Simulation summary

Formula & Space group & System & Theory & Theoretical bandgap energy [eV] \\
\hline
ordered Hf$_{0.8}$Zr$_{0.2}$Se$_{2}$ & C2/m, no. 12 & two-dimensional structure, 2 layers & r2SCAN+D3(BJ) & 0.87 \\